Simulation summary

1. monoclinic ZrO2, magnesium–titanium defect pair (Mg(Zr)–Ti(Zr)), charge -2, atom: Ti with 7 O at 1.80 to 2.39 Å, part of the defect: HSE06 ΔSCF on r2SCAN geometries (remark: such values missed their lab check, which had only other elements) ΔEB(Ti 2p) relative to Ti_Zr (q = 0) -0.59 eV
2. 4H-SiC (space group P63mc), titanium–carbon defect pair (Ti(Si)–C(i)), 4H polytype, charge -2, on the Si site with 4 C at 1.88 to 1.89 Å and the C site with 4 Si at 1.88 to 1.90 Å, atom: Ti with 5 C at 1.96 to 2.07 Å, part of the defect: HSE06 ΔSCF on r2SCAN geometries (remark: such values missed their lab check, which had only other elements) ΔEB(Ti 2p) relative to Ti_Si (q = 0) -2.10 eV
3. metal-insulator-metal stack (amorphous HfO2, TiN(001) electrodes), Ti atom (bonded to 6 N at 2.08 to 2.37 Å; bonded to the added N; in the electrode's outer plane) at N on O's site (2.4 Å into the amorphous HfO2 from the electrode's outer plane) in a stack: LAK ΔSCF on r2SCAN geometries (remark: atoms' shifts narrowly missed their lab check; one small model of the interface; the stack has a lower, rebuilt form; includes a wider rearrangement of the stack) Ti 2p BE shift vs. the same atom without the defect -0.12 eV
4. wurtzite AlN (space group P63mc), Be on Al's site next to Ti on Al's site, charge 0, atom: Ti with 4 N at 1.88 to 1.97 Å, part of the defect: PBEsol ΔSCF on r2SCAN geometries (remark: such values missed their lab check, which had only other elements) ΔEB(Ti 2p) relative to Ti_Al (q = +1) -0.62 eV
5. Ti3AlC(001)/m-HfO2(001)/Ti3AlC(001) stack, Ti atom (bonded to 1 C at 2.23 Å, 1 N at 2.23 Å, 3 Al at 2.68 to 2.94 Å and 1 Hf at 3.20 Å; bonded to the added N; in the electrode's outer plane) at N on O's site (1.7 Å into the monoclinic HfO2(001) from the electrode's outer plane) in a stack: LAK ΔSCF on r2SCAN geometries (remark: atoms' shifts narrowly missed their lab check; one small model of the interface; atoms move off their sites; the stack's own moments are left out) Ti 2p BE shift vs. the same atom without the defect -0.10 eV
6. beta-Si3N4, aluminum–titanium defect pair (Al(Si)–Ti(Si)), charge -1, atom: Ti with 4 N at 1.83 to 1.90 Å, part of the defect: r2SCAN ΔSCF (remark: such values missed their lab check, which had only other elements) ΔEB(Ti 2p) relative to Ti_Si (q = 0) -0.69 eV, Ti 2p BE shift due to initial-state effects, relative to the Ti-on-Si defect at q = 0 -0.76 eV, core-hole screening contribution to the Ti 2p binding-energy shift with respect to substitutional Ti_Si with charge 0 0.07 eV